orthorhombic Ag₅Si₂ [Cmcm]; r2SCAN, for the best-conducting or the mean polarisation (remark: above a zero of ε1 at 8.21 eV that is too damped to count); energy of the lowest-lying plasmon mode for the most conducting or the mean polarization: 11.94 eV
tetragonal CuGa₂Te₄ [I4̄2m]; r2SCAN+rVV10, for the best-conducting or the mean polarisation (remark: above a zero of ε1 at 1.28 eV that is too damped to count); energy of the lowest-lying plasmon mode for the most conducting or the mean polarization: 15.90 eV